{"compound": "RuGa2", "space_group": "Fddd, #70", "system": "Ru-site Co, sublattice concentration 1/16", "expt.": "undoped RuGa2 (Fddd): band gap = 0.42 eV (thermal gap)", "method": "revPBE0", "remark": "doubtful: the k-mesh, or the interpolation on it, may be too coarse", "computed largest energy gap near the Fermi level [eV]": 0.770, "computed energy gap between occupied and unoccupied states [eV]": 0.770}
{"compound": "Ga3Al4As2Sb5", "space_group": "P1, #1", "system": "Al-site In (site 3 of 4), sublattice concentration 1/8", "method": "HSE06 hybrid DFT", "computed largest energy gap near the Fermi level [eV]": 1.133, "computed energy gap between occupied and unoccupied states [eV]": 1.133}
{"compound": "barium zirconium oxide", "space_group": "I4/mcm, #140", "system": "Ba-site Na, 12.5% Na doping", "expt.": "undoped BaZrO3 (cubic perovskite, Pm-3m): band gap = 5.3 eV", "method": "HSE06 hybrid DFT", "remark": "doubtful", "computed largest energy gap near the Fermi level [eV]": 4.772, "computed energy gap between occupied and unoccupied states [eV]": 0.000}
{"compound": "Nb4Pt5Sn5", "space_group": "I-4", "system": "neutral Nb-on-Sn antisite (4-fold site), 28-atom cell", "method": "DD-r2SCANH", "computed largest energy gap near the Fermi level [eV]": 0.512, "computed energy gap between occupied and unoccupied states [eV]": 0.512, "net μ_spin per cell [μ_B]": 1, "maximum atom-resolved spin moment [μ_B]": 0.395}